Q: What does r²SCAN give for tetragonal GaCuMg₆ in I4/mmm?
A: The volumetric mass density is 2.946 g cm⁻³, the average distance from each atom to its closest neighbor is 2.883 Å, the lattice parameter along the a axis is 4.473 Å, the cell length c is 15.72 Å and the mean distance d_avg of the 8 nearest atoms from the Cu site is 2.790 Å.